Calculated properties

Within LAK, a neutral bismuth-on-tellurium antisite defect (6-fold site) in BiTeO<sub>4</sub> (Cc, no. 9) (supercell size: 24 atoms, reference: pure elements) (remark: doubtful: it includes the strain energy of another functional's geometry) is found to have a defect formation energy of 3.18 eV.